DFT results

Calculations on Ba2MnTe3 [Pnma] with SCAN yield a largest atomic moment of 4.31 μB, a magnetisation of 0.00 T and a lead of parallel spins over the best other order of -31 meV per magnetic atom.